DFT results

According to r²SCAN+U, Ba3Ce2O5Cl2 (space group I4/mmm, tetragonal) has a magnetic moment per atom of 0.00 μB/atom.

According to r²SCAN+U, NiMnTeO6 (space group P42nm) has a magnetic moment per atom of 0.56 μB/atom.

At the r²SCAN+rVV10 level, RaGdCl5 (space group C2/c) shows a magnetic moment per atom of 1.00 μB/atom.

According to r2SCAN, MgMnP (space group P4/nmm, tetragonal) has a magnetic moment per atom of 0.00 μB/atom.

At the r2SCAN level, CoIr3Si2 (space group Pmc21, orthorhombic) shows a magnetic moment per atom of 0.00 μB/atom.

According to r2SCAN, CdMnGa4S8 (space group P-4, tetragonal) has a magnetic moment per atom of 0.00 μB/atom.

At the r²SCAN+rVV10 level, K2PbPuSe4 (space group P2/m, monoclinic) shows a magnetic moment per atom of 0.00 μB/atom.

At the r²SCAN+U level, AgCoScCl6 (space group P-31c, trigonal) shows a magnetic moment per atom of 0.00 μB/atom.

At the r²SCAN+U level, NiMn2V3(PO4)6 (space group R3, rhombohedral) shows a magnetic moment per atom of 0.08 μB/atom.

At the r²SCAN+U level, FrEu2Cr2F11 (space group I4/mmm, tetragonal) shows a magnetic moment per atom of 0.48 μB/atom.

At the r²SCAN+rVV10 level, CsNpGeI6 (space group C2, monoclinic) shows a magnetic moment per atom of 0.44 μB/atom.

According to r²SCAN+U, Na3WF8 (space group C2/c, monoclinic) has a magnetic moment per atom of 0.08 μB/atom.

According to r2SCAN, RbNpIrO6 (space group Imma, orthorhombic) has a magnetic moment per atom of 0.00 μB/atom.

According to r2SCAN, Nb3MnB7 (space group Cmcm, orthorhombic) has a magnetic moment per atom of 0.00 μB/atom.

At the r²SCAN+U level, elpasolite Cs2KFeF6 shows a magnetic moment per atom of 0.50 μB/atom.

According to r²SCAN+rVV10, FrAmPo2 (space group R-3m, rhombohedral) has a magnetic moment per atom of 0.00 μB/atom.

According to r2SCAN, GaPaMoO6 (space group P42nm, tetragonal) has a magnetic moment per atom of 0.00 μB/atom.

At the r²SCAN+U level, Li3CoMn2O6 (space group C2, monoclinic) shows a magnetic moment per atom of 0.00 μB/atom.

At the r²SCAN+U level, SrAlPuO6 (space group P-31c, trigonal) shows a magnetic moment per atom of 0.11 μB/atom.

According to r2SCAN, Ca3Si2 (space group P4/mbm, tetragonal) has a magnetic moment per atom of 0.11 μB/atom.

At the r2SCAN level, Gd4B3C4 (space group P2/m, monoclinic) shows a magnetic moment per atom of 0.00 μB/atom.

At the r2SCAN level, ScZr3Zn8 (space group P3m1, trigonal) shows a magnetic moment per atom of 0.38 μB/atom.

At the r2SCAN level, Cr2NiIr2 (space group C2/m) shows a magnetic moment per atom of 0.00 μB/atom.

According to r²SCAN+U, V(BF4)F (space group C2/c) has a magnetic moment per atom of 0.00 μB/atom.